{"compound": "rock-salt zirconium mononitride", "space_group": "Fm-3m, #225", "system": "(110) surface, 8.1 Å film", "method": "PET-OMAD-S (machine-learned potential)", "γ_surf [J m-2]": 2.84}
{"compound": "monoclinic PtCu2", "space_group": "P21/m, #11", "system": "(100) surface, 8.9 Å film", "method": "PET-OMAD-S (machine-learned potential)", "γ_surf [J m-2]": 1.98}
{"compound": "LaPtGe", "space_group": "I41md", "system": "(110) surface, 7.6 Å film", "method": "PET-OMat-S (machine-learned potential)", "γ_surf [J m-2]": 0.91}
{"compound": "trigonal CSi2", "space_group": "P-3m1, #164", "system": "(10-10) surface, 11.1 Å film", "method": "non-SCC DFTB (tight binding)", "γ_surf [J m-2]": 1.64}
{"compound": "KInTe2", "space_group": "I4/mcm", "system": "(101) surface, 5.5 Å film", "method": "DFT-PBE", "remark": "doubtful: it includes the strain energy of another functional's geometry", "γ_surf [J m-2]": 0.13}
{"compound": "cubic scandium mononitride", "system": "(110) surface, 9.6 Å film", "method": "PET-MAD-S 1.6 (machine-learned potential)", "γ_surf [J m-2]": 2.98}
{"compound": "HfZrO4", "space_group": "P21/m", "system": "(010) surface, 3.6 Å film", "method": "SevenNet-l3i5 (machine-learned potential)", "γ_surf [J m-2]": 0.81}
{"compound": "trigonal Zr2TiN3", "space_group": "P-3m1, #164", "system": "(10-10) surface, 5.5 Å film", "method": "DFT-PBE", "remark": "doubtful: it includes the strain energy of another functional's geometry", "γ_surf [J m-2]": 2.68}
{"compound": "β-sodium tetrahydroborate", "space_group": "P42/nmc, #137", "system": "(001) surface, 5.8 Å film", "method": "DFT (LDA)", "remark": "doubtful: it includes the strain energy of another functional's geometry", "γ_surf [J m-2]": 0.29}
{"compound": "rhombohedral ordered Zr0.5Ti0.5N", "space_group": "R-3m, #166", "system": "(10-10) surface, 3.6 Å film", "method": "DFT-PBE", "γ_surf [J m-2]": 2.49}
{"compound": "orthorhombic In4GaPAs4", "space_group": "Imm2, #44", "system": "(010) surface, 6.3 Å film", "method": "DFT-PBE", "remark": "doubtful: it includes the strain energy of another functional's geometry", "γ_surf [J m-2]": 0.52}
{"compound": "orthorhombic ordered Zr0.5Ti0.5Si", "space_group": "Pmn21, #31", "system": "(010) surface, 6.7 Å film", "method": "PET-OMAD-S (machine-learned potential)", "γ_surf [J m-2]": 2.46}
{"compound": "corundum-type indium sesquioxide", "system": "(0001) surface, 14.5 Å film", "method": "DFT-PBE", "remark": "doubtful: it includes the strain energy of another functional's geometry", "γ_surf [J m-2]": 1.12}
{"compound": "rock-salt manganese monoxide", "space_group": "Fm-3m, #225", "system": "(001) surface, 8.7 Å film", "method": "DFT-PBEsol", "remark": "not the ground state", "γ_surf [J m-2]": 0.63}
{"compound": "cubic NbRu2Al", "space_group": "Fm-3m, #225", "system": "(110) surface, 8.7 Å film", "method": "PET-OMat-S (machine-learned potential)", "γ_surf [J m-2]": 2.53}
{"compound": "rhombohedral Cs2HF", "space_group": "R-3m, #166", "system": "(11-20) surface, 4.4 Å film", "method": "DFT-PBE", "γ_surf [J m-2]": 0.15}